Calculated properties

Q: What does PBEsol give for tetragonal Ag8 Rh1 (I4/mmm)?
A: The volume per atom is 16.2 Å^3/atom.

Q: What does HSE06 give for tetragonal Au1 Fe2 Zr3(101) (P4/mmm) (11.8 Å thick film) (remark: doubtful)?
A: The electronic density of states near the Fermi level (within about 0.2 eV) is 0.529 states/eV per atom.

Q: What does r2SCAN give for orthorhombic C2 Hf5 P2 Zr1 (Amm2)?
A: The crystal density is 11.11 g cm⁻³, the ⟨dNN⟩ is 2.344 Å, the unit-cell parameter a is 8.595 Å, the lattice parameter b is 3.419 Å, the cell parameter along the c axis is 10.88 Å and the mean separation ⟨d⟩ between zirconium and its 2 closest neighbors is 2.279 Å.

Task: estimate the r²SCAN+D4+SOC result for orthorhombic ordered Mg0.5Zn0.5Te(100) (Pnma) (11.2 Å thick film) (remark: doubtful: it includes the strain energy of another functional's geometry).
Answer: surface energy per unit area 0.33 J m⁻²